Calculated properties

[HSE06@PBE] W3Se5S, free-standing 2D crystal, +1% biaxial strain in its plane (remark: doubtful): electron affinity = 3.14 eV
[HSE06@PBE] GeBi2Te4, free-standing 2D crystal, -0.5% uniaxial strain in its plane, at right angles to a shortest lattice vector (remark: doubtful): electron affinity = 4.10 eV
[HSE06] ordered GaSe0.5S0.5, free-standing 2D crystal, +1% uniaxial strain along a shortest lattice vector (remark: doubtful): electron affinity = 3.57 eV
[LDA] InScSTe2, free-standing 2D crystal (remark: doubtful): electron affinity = 4.87 eV
[PBEsol] MoO3, sheet, +2% biaxial strain in its plane: electron affinity = 6.64 eV
[LAK] lithium bismuth chloride (LiBiCl4), free-standing 2D crystal: electron affinity = 4.56 eV
[r²SCAN] W2MoS3Se3, free-standing 2D crystal (remark: doubtful): electron affinity = 3.84 eV
[PBEsol+U] chromium sulfur bromide, free-standing 2D crystal, +1.2% uniaxial strain in its plane, at right angles to a shortest lattice vector: electron affinity = 6.01 eV
[LDA] MoSe2, sheet, +1.2% uniaxial strain in its plane, at right angles to a shortest lattice vector: electron affinity = 3.84 eV
[LDA] bismuth(III) telluride, free-standing 2D crystal: electron affinity = 4.57 eV
[PBEsol] WSeTe, free-standing 2D crystal, -1.2% biaxial strain in its plane: electron affinity = 3.47 eV
[PW91] TiSnS4, sheet: electron affinity = 6.38 eV